First-principles data

Na2CuAsO4 (space group P1), same cell size and shape as Ag2CuAsO4 by HSE => computed band gap 2.2 eV
tantalum molybdenum nitride (TaMoN) (space group P4/nmm), -2% uniaxial strain parallel to [001] by GGA-PBEsol => computed band gap 0.0 eV
vanadium platinum selenide (VPt2Se6) (space group P-3m1) by DFT-LDA => computed band gap 0.0 eV
lead tin copper selenide (PbSnCuSe3) (space group P2_1/m) by HSE => computed band gap 0.0 eV
indium copper bismuth antimonide (In2Cu2BiSb) (space group P-4m2) by optB88-vdW => computed band gap 0.0 eV
plutonium germanide (PuGe3) (space group Pm-3m) by GGA-PBEsol (remark: not the ground state) => computed band gap 0.0 eV
rubidium lithium gold hydride (Rb2LiAuH6) (space group I4/mmm), -0.5% uniaxial strain parallel to [100] by HSE => computed band gap 3.6 eV
CI4 (carbon tetraiodide) (space group C2/c), P = 8 GPa by HSE06+D3 => computed band gap 1.2 eV
potassium nickel palladium sulfide (K4NiPdS4) (space group C2/m) by GGA-PBEsol => computed band gap 0.7 eV
Hf4Pd2AgAu5 intermetallic (space group I4mm), ordering with I4mm symmetry, 40% of pairs unlike by HSE => computed band gap 0.0 eV
Fe3Ni intermetallic (space group P4/mmm) by GGA-PBEsol => computed band gap 0.0 eV
indium gold aluminum phosphide (InAu2Al2P5) (space group C222_1), same cell size and shape as InGa2Al2P5 by GGA-PBEsol => computed band gap 0.0 eV
Sb2O3 (antimony trioxide) (space group P2_1/m), P = 6 GPa by HSE06+D3(BJ) => computed band gap 3.2 eV [observed: Sb2O3 (phase not stated) at ambient pressure: band gap = 4.2 eV]
C10H6Tl2F4N4 (space group C2/m), P = 1 GPa by DD-r2SCANH => computed band gap 4.0 eV
InGeBi (space group Cm) by HSE => computed band gap 0.0 eV
FeS6F2 (space group P-1), spins alternating (100) planes by HSE => computed band gap 2.5 eV